ZrFePt4 (No. 216)
functional: EAM (force field)
lowest zone-center optical phonon frequency (negative if imaginary): 25.26 cm-1

TlRhS2 (R3m)
functional: PBEsol
lowest zone-center optical phonon frequency (negative if imaginary): 39.64 cm-1

RuRh8 (I4/mmm)
functional: PET-OMAD-S (machine-learned potential)
lowest zone-center optical phonon frequency (negative if imaginary): 148.9 cm-1

TaVSi3C5 (No. 156)
functional: PET-OMat-S (machine-learned potential)
lowest zone-center optical phonon frequency (negative if imaginary): 54.91 cm-1

Ge8H19AlCl2N2 (P21)
functional: rVV10
lowest zone-center optical phonon frequency (negative if imaginary): 15.38 cm-1

Co6Cu3AlIn2 (No. 12)
functional: PBEsol
lowest zone-center optical phonon frequency (negative if imaginary): 71.57 cm-1

SrBiFeSnO6 (No. 146)
functional: PBEsol
remark: not the ground state
lowest zone-center optical phonon frequency (negative if imaginary): 99.55 cm-1

LiCd2GaTe4 (No. 82)
functional: PBEsol
lowest zone-center optical phonon frequency (negative if imaginary): 38.71 cm-1

Pd2SeS3 (P21)
functional: rVV10
lowest zone-center optical phonon frequency (negative if imaginary): 30.66 cm-1

W4S2Te3Se3 (Pm)
functional: rVV10
lowest zone-center optical phonon frequency (negative if imaginary): 21.02 cm-1

ZrMnRhGe (No. 216)
functional: PBEsol
lowest zone-center optical phonon frequency (negative if imaginary): 181.8 cm-1

PdIr2Si2 (No. 164)
functional: HSE06
lowest zone-center optical phonon frequency (negative if imaginary): 121.0 cm-1

WNi4Al (No. 216)
functional: HSE06
remark: doubtful
lowest zone-center optical phonon frequency (negative if imaginary): -41.64 cm-1

TiBi2ScO6 (R3)
functional: MACE-MPA-0 (machine-learned potential)
remark: doubtful: it relaxed to a cell whose proportions differ from the given one's by over 8%
lowest zone-center optical phonon frequency (negative if imaginary): 55.61 cm-1

wurtzite CdO, +2% uniaxial deformation along [11-20]
functional: PET-OMat-S (machine-learned potential)
lowest zone-center optical phonon frequency (negative if imaginary): 64.26 cm-1

Co2Pt3 (No. 12)
functional: PBEsol
lowest zone-center optical phonon frequency (negative if imaginary): 118.0 cm-1

Sn5Se4Te (No. 71)
functional: PET-OMat-S (machine-learned potential)
lowest zone-center optical phonon frequency (negative if imaginary): -48.48 cm-1

C52H62Si2 (P-1), at 1.5 GPa
functional: r2SCAN+D3(BJ)
lowest zone-center optical phonon frequency (negative if imaginary): 17.38 cm-1

Ba2SrMgS4 (No. 10)
functional: PET-MAD-S 1.6+D3(BJ) (machine-learned potential)
lowest zone-center optical phonon frequency (negative if imaginary): 31.42 cm-1

Lu9Al3O2 (No. 164)
functional: PET-OMat-S (machine-learned potential)
lowest zone-center optical phonon frequency (negative if imaginary): 46.39 cm-1

Na2MgGeS4 (No. 121)
functional: PBEsol
lowest zone-center optical phonon frequency (negative if imaginary): 81.27 cm-1
average high-frequency dielectric constant: 5.122
direction-averaged n(0): 2.263
ne − no: 0.133

CO2 (No. 60), -2.25% equibiaxial strain in (100), other strain components zero
functional: PET-MAD-S 1.6+D3(BJ) (machine-learned potential)
lowest zone-center optical phonon frequency (negative if imaginary): -27.75 cm-1

Pt2Cu7 (No. 162)
functional: SevenNet-l3i5 (machine-learned potential)
lowest zone-center optical phonon frequency (negative if imaginary): 75.43 cm-1

Zn3SiSe2F6 (No. 164)
functional: SevenNet-l3i5+D3(BJ) (machine-learned potential)
lowest zone-center optical phonon frequency (negative if imaginary): -97.40 cm-1

trigonal Se, under uniaxial strain of +4.5% in the [11-20] direction, other dimensions fixed
functional: vdW-DF2
lowest zone-center optical phonon frequency (negative if imaginary): 85.62 cm-1

PtCoAl (Pnma)
functional: MACE-MPA-0 (machine-learned potential)
lowest zone-center optical phonon frequency (negative if imaginary): 51.76 cm-1

CuSnCl3 (No. 6)
functional: MACE-MPA-0 (machine-learned potential)
lowest zone-center optical phonon frequency (negative if imaginary): 16.60 cm-1

Ca2Cu2Zn (No. 71)
functional: MACE-MPA-0 (machine-learned potential)
lowest zone-center optical phonon frequency (negative if imaginary): 85.98 cm-1

Hg5Se3Te2 (No. 44)
functional: SevenNet-l3i5 (machine-learned potential)
lowest zone-center optical phonon frequency (negative if imaginary): 17.69 cm-1

La6In2AlGe (No. 22)
functional: SevenNet-0 (machine-learned potential)
lowest zone-center optical phonon frequency (negative if imaginary): -31.94 cm-1

YPt2Ge2 (No. 129)
functional: PBEsol
lowest zone-center optical phonon frequency (negative if imaginary): 48.42 cm-1

C10H8Br2I2Sb2Pt (No. 2)
functional: rVV10
lowest zone-center optical phonon frequency (negative if imaginary): 26.52 cm-1